According to PET-OMat-S (machine-learned potential), orthorhombic AlGa₃As₂N₂ [Fmm2] has an energy of mixing from Ga2AsN and Al2AsN in the P-4m2 structure of -3.197 meV/atom.